1T-TiTe2, ε_[11-20] = -0.5%, uniaxial; TASK; mean density of states in a window of roughly ±0.2 eV centred on EF: 0.362 states/eV per atom; Fermi-surface average of vF: 3.978 10⁵ m/s
orthorhombic Al5 Co2 Ni2 Rh1 (#38), (010) biaxial strain, ε = -1%; r2SCAN; mean density of states in a window of roughly ±0.2 eV centred on EF: 0.477 states/eV per atom; strain energy Es: 3.164 meV/atom; direction-averaged in-plane stress σip (positive for tension): -4.303 GPa
tetragonal Hg1 Mo1 Zr2 (#123), lattice fixed to that of MgZr2Mo; revTPSS; mean density of states in a window of roughly ±0.2 eV centred on EF: 0.823 states/eV per atom; Fermi-surface average of vF: 3.685 10⁵ m/s
tetragonal Bi (#139); PBEsol; mean density of states in a window of roughly ±0.2 eV centred on EF: 0.639 states/eV per atom; Fermi-surface average of vF: 13.78 10⁵ m/s
Ba2Zn7Al (P-4m2); PBEsol; mean density of states in a window of roughly ±0.2 eV centred on EF: 0.693 states/eV per atom
tetrataenite (NiFe), ε_[110] = +2.25%, uniaxial; PBEsol; mean density of states in a window of roughly ±0.2 eV centred on EF: 0.649 states/eV per atom; Fermi-surface average of vF: 4.558 10⁵ m/s; spin polarisation in the vicinity of the Fermi level: -31.59 %; highest spin magnetic moment among all atomic sites: 2.559 Bohr magnetons; strain energy Es: 2.454 meV/atom; uniaxial tensile stress (negative in compression): 3.378 GPa [experiment: unstrained Fe0.5Ni0.5 (alloy, Fm-3m): ordered moment = 2.54 μB (single crystal, for Fe, 300 K, disordered, neutron scattering)]
trigonal Se3 Te3 Ti1 Zr2 (#156), under an applied pressure of 4.5 GPa; MGGAC; mean density of states in a window of roughly ±0.2 eV centred on EF: 0.229 states/eV per atom
Co2WAl3 (P-4m2); SCAN+rVV10; mean density of states in a window of roughly ±0.2 eV centred on EF: 0.887 states/eV per atom